Crystal  Symmetry  Method  Formation energy per atom [eV atom⁻¹]  experimental value
AlScLa2O6  No. 155  DFT (r2SCAN)  -3.7  -
SnCa2SrS4  No. 166  DFT (r2SCAN)  -1.9  -
CrVO4-type InPO4  -  r²SCAN0  -2.3  -
SrRu2Ge2  P4/nmm  DFT (r2SCAN)  -0.4  -
Ta2ScN3  No. 194  DFT (r2SCAN)  -1.7  -
VCdNaO4  No. 63  DFT (PBE)  -2.0  -
zinc-blende AlP  -  HSEsol  -0.7  formation enthalpy = -166.5 kJ/mol, or -0.8628 eV/atom (single crystal, 298 K)
HfBeF6  No. 82  DFT (r2SCAN)  -3.7  -